Computed values

reaction Al(CH3CH(CH2)CH3)(EtCp)* → Al(CH3CH(CH2)CH3)* + (EtCp)* on Al/Ir-terminated IrAl(110) by harmonic transition-state theory on RPBE//rev-vdW-DF2 → log10(k1/s⁻¹), forward step, T = 200 °C 12.0, log10(k1/s⁻¹), forward step, T = 300 °C 12.3, log10(k1/s⁻¹), forward step, T = 400 °C 12.5, log10 of the reverse rate constant in s⁻¹ at 300 °C, per site at unit coverages 7.8